TiCl<sub>4</sub>* → TiCl<sub>3</sub>* + Cl* on the Al-terminated Al<sub>3</sub>Ti(110) surface / rev-vdW-DF2 / stretched Ti-Cl bond length in the TS geometry (bond breaking): 4.12 Å / abs(ν<sub>imag</sub>) at the TS, rigid slab: 36 cm^-1 / net charge on the adsorbate at the saddle point (Bader partitioning): -1.86 e / ZPVE correction to the forward barrier height: -0.02 eV
TiCl* + H* → Ti* + HCl* on TiN(100) (mixed N/Ti termination) / rev-vdW-DF2 (remark: the saddle is only one stage's, and another may be higher; freeing the products takes more than this barrier; DFT didn't follow the whole path; a reactant or product has no intact minimum) / stretched Ti-Cl bond length in the TS geometry (bond breaking): 2.31 Å / Cl-H bond length in the transition state (forming bond): 1.83 Å / abs(ν<sub>imag</sub>) at the TS, rigid slab: 503 cm^-1 / net charge on the adsorbate at the saddle point (Bader partitioning): 0.17 e / ZPVE correction to the forward barrier height: -0.12 eV
cleavage of adsorbed TiCl<sub>3</sub> into adsorbed TiCl<sub>2</sub> and one Cl adatom on the Si-terminated (021) face of TiSi<sub>2</sub> in the C49 structure (lattice constants ordered a < c < b) / rev-vdW-DF2 (remark: the surface itself rearranges) / stretched Ti-Cl bond length in the TS geometry (bond breaking): 3.35 Å / abs(ν<sub>imag</sub>) at the TS, rigid slab: 33 cm^-1 / net charge on the adsorbate at the saddle point (Bader partitioning): -0.21 e / ZPVE correction to the forward barrier height: -0.01 eV
TiCl<sub>4</sub>* + AlH<sub>3</sub>* -> AlH<sub>3</sub>Cl* + TiCl<sub>3</sub>* on γ-TiAl(110) with Al termination / rev-vdW-DF2 / stretched Ti-Cl bond length in the TS geometry (bond breaking): 3.15 Å / Cl-Al bond length in the transition state (forming bond): 2.42 Å / abs(ν<sub>imag</sub>) at the TS, rigid slab: 21 cm^-1 / net charge on the adsorbate at the saddle point (Bader partitioning): -2.68 e / ZPVE correction to the forward barrier height: 0.02 eV
reaction TiCpCl3* → TiCpCl2* + Cl* on Si-terminated TiSi(210) (axes b < c < a) / rev-vdW-DF2 / stretched Ti-Cl bond length in the TS geometry (bond breaking): 3.17 Å / abs(ν<sub>imag</sub>) at the TS, rigid slab: 66 cm^-1 / net charge on the adsorbate at the saddle point (Bader partitioning): -0.69 e / ZPVE correction to the forward barrier height: -0.01 eV